First-principles data

According to MACE-MPA-0 (machine-learned potential), WMoN2 (space group P3m1) has a frequency of the lowest Γ-point optical mode (negative values denote imaginary frequencies) of 82.77 cm^-1.
At the MACE-MPA-0+D3(BJ) (machine-learned potential) level, Cu2WS2Se2 (space group Fmm2, #42) shows a frequency of the lowest Γ-point optical mode (negative values denote imaginary frequencies) of 74.38 cm^-1.
At the PET-OMat-S (machine-learned potential) level, CoNiGeSi (space group Pmc2_1, #26) shows a frequency of the lowest Γ-point optical mode (negative values denote imaginary frequencies) of 127.8 cm^-1.
According to PBEsol, barium metatantalate (space group Pbam, #55) has a frequency of the lowest Γ-point optical mode (negative values denote imaginary frequencies) of 53.32 cm^-1 and a mean electronic dielectric constant ε_∞ of 4.980.
At the MACE-MPA-0 (machine-learned potential) level, PdNiSi2 (space group P2_1, #4) shows a frequency of the lowest Γ-point optical mode (negative values denote imaginary frequencies) of 86.87 cm^-1.
According to PBE, Si3Ge2Sn (space group P3m1, #156) has a frequency of the lowest Γ-point optical mode (negative values denote imaginary frequencies) of 53.95 cm^-1.
According to MEAM (force field), Mn2FeNi (space group P4/mmm, #123) has a frequency of the lowest Γ-point optical mode (negative values denote imaginary frequencies) of 179.3 cm^-1.
According to PET-OMat-S (machine-learned potential), IrNi2Au (space group Pmmm, #47) has a frequency of the lowest Γ-point optical mode (negative values denote imaginary frequencies) of 86.84 cm^-1.
According to MACE-MPA-0 (machine-learned potential), FeCoNi (space group I4mm, #107) has a frequency of the lowest Γ-point optical mode (negative values denote imaginary frequencies) of 133.9 cm^-1.
According to revPBE+D3(BJ), Rb2ClI (space group P4/mmm, #123) has a frequency of the lowest Γ-point optical mode (negative values denote imaginary frequencies) of 46.90 cm^-1.
According to SevenNet-l3i5 (machine-learned potential), Fe3C2 (space group I4/mmm, #139) (remark: doubtful: it relaxed to a cell whose proportions differ from the given one's by over 8%) has a frequency of the lowest Γ-point optical mode (negative values denote imaginary frequencies) of 37.57 cm^-1.
At the PBEsol level, Pb5S2Se3 (space group I4/mmm, #139) shows a frequency of the lowest Γ-point optical mode (negative values denote imaginary frequencies) of 13.66 cm^-1.
At the PBEsol level, BiSi2NbO8 (space group I-4m2, #119) shows a frequency of the lowest Γ-point optical mode (negative values denote imaginary frequencies) of 88.35 cm^-1.
At the PBEsol+D3(BJ) level, Sr2F3Cl (space group R3m) shows a frequency of the lowest Γ-point optical mode (negative values denote imaginary frequencies) of 67.21 cm^-1.
At the MACE-MPA-0 (machine-learned potential) level, MnVO4 (space group Cmmm, #65) shows a frequency of the lowest Γ-point optical mode (negative values denote imaginary frequencies) of -233.1 cm^-1.
According to PBE, BiRuO3 (space group R3c, #161) has a frequency of the lowest Γ-point optical mode (negative values denote imaginary frequencies) of 73.47 cm^-1.
According to rev-vdW-DF2, Zn3CdCl8 (space group R-3m, #166) has a frequency of the lowest Γ-point optical mode (negative values denote imaginary frequencies) of 47.98 cm^-1.
According to EAM (force field), Ni2Al5 (space group R-3m, #166) has a frequency of the lowest Γ-point optical mode (negative values denote imaginary frequencies) of 66.56 cm^-1.
According to PBEsol, CdHgZnS3 (space group P3m1, #156) has a frequency of the lowest Γ-point optical mode (negative values denote imaginary frequencies) of 25.81 cm^-1.
At the PBEsol level, Ta2WCN2 (space group Amm2, #38) shows a frequency of the lowest Γ-point optical mode (negative values denote imaginary frequencies) of 184.8 cm^-1.
According to PBE+D3(BJ), MgSn5O6 (space group Cm, #8) has a frequency of the lowest Γ-point optical mode (negative values denote imaginary frequencies) of 41.46 cm^-1.
At the PBEsol level, Ti2HfCN2 (space group P-3m1, #164) shows a frequency of the lowest Γ-point optical mode (negative values denote imaginary frequencies) of 134.7 cm^-1.
At the PBEsol level, CsRbO2 (space group Imm2, #44) shows a frequency of the lowest Γ-point optical mode (negative values denote imaginary frequencies) of 80.70 cm^-1.
At the PET-OMat-S (machine-learned potential) level, TiIrSi2 (space group Pmn2_1, #31) shows a frequency of the lowest Γ-point optical mode (negative values denote imaginary frequencies) of 35.61 cm^-1.